Computed values

formula  symmetry  system  functional  net spin moment [Bohr magnetons per atom]
Ru4IrRh3Co6  Pm  -  r²SCAN  0.95
CmAs  -  (001) surface slab, about 12 Å thick, with Er for the outermost Cm  HSE  2.50
O6Sc3V  R3  -  HSE  0.20
Br2Cl4KV2  C2  -  GGA-PBEsol  0.56